First-principles data

* reaction SnF2Cl(g) + e⁻ → SnFCl(g) + F⁻(g): PBE0-D3(BJ)//ωB97X-D3(BJ) (remark: not checked against measurements) thermochemical threshold energy at 0 K -0.50 eV